Calculated properties

When the aqueous [CuF₃(H₂O)₃] complex (octahedral, triplet) is calculated with B3LYP-D4/C-PCM with no outer waters, the bond length from Cu to F is 1.879 Å and the bond length from Cu to water is 2.061 Å.